Computed values

V2Ga3Si (Fdd2) / MACE-MPA-0 (machine-learned potential) / isotropic shear modulus μ (Hill approximation) 50.66 GPa / Hill Young's modulus E<sub>H</sub> 123.7 GPa / maximum zone-centre phonon frequency ω<sub>max</sub> of the modelled cell 308.6 cm-1 / Poisson's ratio (Voigt–Reuss–Hill average) 0.221 / polycrystalline longitudinal elastic wave velocity v<sub>l</sub> 4.976 km s⁻¹ / transverse elastic wave velocity in the polycrystal 2.977 km s⁻¹
Na<sub>2</sub>AgTl<sub>3</sub>S<sub>6</sub> (C2/m) / GGA-PBEsol / isotropic shear modulus μ (Hill approximation) 23.03 GPa / Hill Young's modulus E<sub>H</sub> 59.67 GPa / maximum zone-centre phonon frequency ω<sub>max</sub> of the modelled cell 252.7 cm-1 / Poisson's ratio (Voigt–Reuss–Hill average) 0.295 / polycrystalline longitudinal elastic wave velocity v<sub>l</sub> 3.555 km s⁻¹ / transverse elastic wave velocity in the polycrystal 1.916 km s⁻¹